Calculated properties

We ran r2SCAN+U on FeSO3 in R-3 (at 300 K) and found that its third-order force as a percentage of the second-order force for classical thermal displacements is 15, its four-phonon scattering as a percentage of all scattering of heat-carrying phonons is 7 and its off-diagonal contribution to lattice thermal conductivity in percent is 22. When wurtz-kesterite Ag₂FeSiS₄ (temp. 300 K) is calculated with DFT (r2SCAN), the third-order force as a percentage of the second-order force for classical thermal displacements is 21, the four-phonon scattering as a percentage of all scattering of heat-carrying phonons is 24 and the off-diagonal contribution to lattice thermal conductivity in percent is 23. When orthorhombic Rb₂MnO₃ in Cmcm, No. 63 (temp. 300 K) is calculated with r2SCAN+U, the third-order force as a percentage of the second-order force for classical thermal displacements is 21, the four-phonon scattering as a percentage of all scattering of heat-carrying phonons is 20 and the off-diagonal contribution to lattice thermal conductivity in percent is 13. When SrCaAg2P2 in P-3m1 (at 300 K) is calculated with DFT (r2SCAN), the third-order force as a percentage of the second-order force for classical thermal displacements is 21, the four-phonon scattering as a percentage of all scattering of heat-carrying phonons is 14 and the off-diagonal contribution to lattice thermal conductivity in percent is 5. When cubic Cr₄SiSe₈ in F4̄3m, No. 216 (temp. 300 K) is calculated with DFT (r2SCAN), the third-order force as a percentage of the second-order force for classical thermal displacements is 17, the four-phonon scattering as a percentage of all scattering of heat-carrying phonons is 4 and the off-diagonal contribution to lattice thermal conductivity in percent is 1. When PdSiS3 in C2/m (at 600 K) is calculated with r2SCAN+rVV10, the third-order force as a percentage of the second-order force for classical thermal displacements is 22, the four-phonon scattering as a percentage of all scattering of heat-carrying phonons is 19 and the off-diagonal contribution to lattice thermal conductivity in percent is 2. When orthorhombic Y₂RhSbO₇ in Imma, No. 74 (temp. 300 K) is calculated with DFT (r2SCAN), the third-order force as a percentage of the second-order force for classical thermal displacements is 14, the four-phonon scattering as a percentage of all scattering of heat-carrying phonons is 8 and the off-diagonal contribution to lattice thermal conductivity in percent is 7. We ran DFT (r2SCAN) on tetragonal Al₂CS in I4̄2d, No. 122 (temp. 300 K) and found that its third-order force as a percentage of the second-order force for classical thermal displacements is 14, its four-phonon scattering as a percentage of all scattering of heat-carrying phonons is 5 and its off-diagonal contribution to lattice thermal conductivity in percent is 0.00. We ran r2SCAN+U+rVV10 on rhombohedral CaMn₃Cl₈ in R3̄m, No. 166 (temp. 300 K) and found that its third-order force as a percentage of the second-order force for classical thermal displacements is 22, its four-phonon scattering as a percentage of all scattering of heat-carrying phonons is 13 and its off-diagonal contribution to lattice thermal conductivity in percent is 12. We ran r2SCAN+U on rhombohedral NiPtO₃ in R3̄, No. 148 (temp. 600 K) and found that its third-order force as a percentage of the second-order force for classical thermal displacements is 17, its four-phonon scattering as a percentage of all scattering of heat-carrying phonons is 9 and its off-diagonal contribution to lattice thermal conductivity in percent is 2. When ZnGeN2 in P21/c (at 300 K) is calculated with DFT (r2SCAN), the third-order force as a percentage of the second-order force for classical thermal displacements is 14, the four-phonon scattering as a percentage of all scattering of heat-carrying phonons is 4 and the off-diagonal contribution to lattice thermal conductivity in percent is 1. When rhombohedral Ca₃SeO₆ in R3̄, No. 148 (temp. 300 K) is calculated with DFT (r2SCAN), the third-order force as a percentage of the second-order force for classical thermal displacements is 12, the four-phonon scattering as a percentage of all scattering of heat-carrying phonons is 3 and the off-diagonal contribution to lattice thermal conductivity in percent is 5.